{"compound": "CsMnScS3", "space_group": "Cmcm", "method": "r2SCAN+rVV10", "distance to the next valence band of its spin [eV]": 0.00}
{"compound": "C14H18ClNO2", "space_group": "P-1", "method": "r2SCAN with spin–orbit coupling", "valence spin splitting [meV]": 0.00, "valence spin splitting coefficient α [eV Å]": 0.00, "conduction spin splitting [meV]": 0.00, "conduction spin splitting coefficient α [eV Å]": 0.00}
{"compound": "Sr3In2Al2", "space_group": "Immm", "method": "DFT-r2SCAN", "nearest neighbours (Al–Al) [Å]": 2.57, "nearest neighbours (In–Al) [Å]": 2.77, "nearest neighbours (Sr–Al) [Å]": 3.44}
{"compound": "CaMgF4", "space_group": "P4/nbm", "method": "DFT-r2SCAN", "mean electron mass [electron masses]": 0.56}
{"compound": "6H hexagonal perovskite Ba3SrTa2O9", "method": "DFT-r2SCAN", "shear modulus [GPa]": 38.7, "Young's modulus [GPa]": 102, "Poisson ratio": 0.31, "density [g/cm³]": 6.74, "hydrostatic bulk modulus [GPa]": 88.6, "universal anisotropy index": 0.22}
{"compound": "K2CmF7", "space_group": "C2/c", "method": "DFT-r2SCAN", "effective density of valence states at 300 K [per cm³]": 9.7e+20, "distance to the next valence band of its spin [eV]": 0.00, "distance to the valence top of the other spin [eV]": 0.21}
{"compound": "Li3CoMnO6", "space_group": "C2", "method": "r2SCAN+U", "site moments (Co) [μB]": -1.53, "site moments (Mn) [μB]": 2.55}
{"compound": "Hf6PdC4", "space_group": "Cmcm", "method": "DFT-r2SCAN", "mean Bader basin volume (Hf) [Å³]": 12.9, "mean Bader basin volume (Pd) [Å³]": 25.2, "mean Bader basin volume (C) [Å³]": 14.3}
{"compound": "RbBaAs", "space_group": "Pnma", "method": "r2SCAN+rVV10", "energy of formation [eV per atom]": -1.0}
{"compound": "MgIr2Ge2", "space_group": "P4/nmm", "method": "DFT-r2SCAN", "colour CIELAB (L*)": 78, "colour CIELAB (a*)": 0.00, "colour CIELAB (b*)": -1, "colour CIELAB (C*)": 1}
{"compound": "La5Sc", "space_group": "Cmmm", "method": "DFT-r2SCAN", "site moments (Sc) [μB]": 0.74}
{"compound": "Ga2Ge2O7", "space_group": "P21/c", "method": "r2SCAN with spin–orbit coupling", "valence spin splitting [meV]": 0.00, "valence spin splitting coefficient α [eV Å]": 0.00, "conduction spin splitting [meV]": 0.00, "conduction spin splitting coefficient α [eV Å]": 0.00}